| Compound | Space group | measured | Theory | Rigidity modulus [GPa] | Young's modulus (Y) [GPa] |
|---|---|---|---|---|---|
| InGa3Te4 | P2/m | - | r2SCAN+rVV10 | 12 | 32 |
| C6H5O3N | P21 | - | r2SCAN+rVV10 | 8 | 21 |
| CaLaGe3 | Fmmm | - | r2SCAN | 31 | 78 |
| Cs2CuBi | Cmcm | - | r2SCAN | 4 | 12 |
| InTi3N2 | P63/mmc | - | r2SCAN | 119 | 292 |
| Ba5Ge5N2 | Imm2 | - | r2SCAN+rVV10 | 23 | 58 |
| half-Heusler titanium cobalt antimonide | - | Young's modulus = 196 GPa (half-Heusler, polycrystal, PEM) | r2SCAN+rVV10 | 87 | 220 |
| Nb2BC | Cmcm | - | r2SCAN+rVV10 | 173 | 429 |
| Li2HoYTe4 | P3m1 | - | r2SCAN+rVV10 | 10 | 26 |
| Ti10Si3B17 | Cmcm | - | r2SCAN | 225 | 510 |
| Cs3Li2AlAs2Te | Cmme | - | r2SCAN+rVV10 | 14 | 34 |
| Mg2CrWO6 | P1 | - | r2SCAN+U | 100 | 257 |
| Tc2P | Pnma | - | r2SCAN | 163 | 408 |
| PtRh2S4 | C2/m | - | r2SCAN+rVV10 | 67 | 175 |
| Cd2In2Te5 | C2 | - | r2SCAN+rVV10 | 14 | 37 |
| LiCuO2 | Cmcm | - | r2SCAN+U | 41 | 108 |